Computed values

[r2SCAN+D4] UFrO3F (Imma, no. 74): net magnetic moment μ = 0.00 Bohr magnetons per atom